{"compound": "0.25 ML O(fcc)/Ir(111)-(2×2)", "system": "surface Ir atom (bonded to H and 9 Ir; 1.2 Å below the adsorbate-free surface's top heavy atom) beside intact adsorbed SiMe4, 0.98 nm⁻² coverage", "method": "r2SCAN+rVV10", "bond length Ir-H [Å]": 1.95, "shortest bond length Ir-Ir [Å]": 2.71, "longest bond length Ir-Ir [Å]": 2.73}